First-principles data

cubic barium titanium oxide, biaxially strained by +1% in the (111) plane / GW (G₀W₀@PBEsol) / theoretical smallest direct gap: 3.116 eV; vs experimental value: unstrained BaTiO3 (Pm-3m): band gap 3.41 eV (thermal gap from high-temperature equilibrium conductivity (above 600 C), conductivity minimum vs PO2)
Bi$_5$Sb$_3$ (R3m) / PET-OMAD-S (machine-learned potential) / bulk modulus: 37 GPa
h-BN (P63/mmc), +1.5% uniaxial strain along [1-100] / optB88-vdW / energy relative to the unstrained cell: 5.053 meV/atom / uniaxial stress, positive in tension: 12.23 GPa
NbSiC$_2$ (P6$_3$mc), P = 16 GPa / r²SCAN / volume: 11.5 Å³ per atom
LiAgIn$_2$Se$_4$ (I$\bar{4}$) / PET-OMat-S (machine-learned potential) / shear modulus (Hill average): 13.99 GPa / Young's modulus (Hill average): 37.11 GPa / elastic constant C11: 46.46 GPa / elastic constant C12: 29.44 GPa / elastic constant C13: 30.30 GPa / elastic constant C33: 47.96 GPa
zincblende aluminum nitride / GGA-PBE / energy relative to the wurtzite structure: 20.80 meV/atom
rocksalt magnesium selenide, [110] axis strained uniaxially by +1.5% / GGA-PBE / volume: 21.1 Å³ per atom
Ce$_2$SnSiO$_8$ (I$\bar{4}$m2) / PBE0 / theoretical smallest direct gap: 3.698 eV
InBNSb (R3m), +1.5% uniaxial strain along [11-20], other dimensions held / SevenNet-l3i5 (machine-learned potential) / energy relative to the unstrained cell: 0.904 meV/atom / uniaxial stress, positive in tension: 1.028 GPa
BaSrZr$_2$O$_6$ (Imm2), [001] axis strained uniaxially by -1.2% / r²SCAN / volume: 14.4 Å³ per atom
InTl$_2$GaSe$_4$ (P2/m), biaxially strained by +1% in the (001) plane / GGA-PBEsol / lattice constant a: 6.881 Å / lattice constant b: 3.951 Å / lattice constant c: 7.432 Å / density: 7.474 g/cm³ / mean distance to the nearest neighbour: 2.804 Å / shortest distance from In to its first shell of neighbours: 2.759 Å
KCrO2 (C2/m), +2% biaxial strain in the (100) plane / GGA-PBEsol / longest distance from O to its first shell of neighbours: 2.038 Å / strain normal to the (100) plane: -1.745 %